Within r²SCAN, Pt7Ga3 (space group C2/m) is found to have a resistivity–mean free path product along the worst axis of 33.3 ×10⁻¹⁶ Ω m².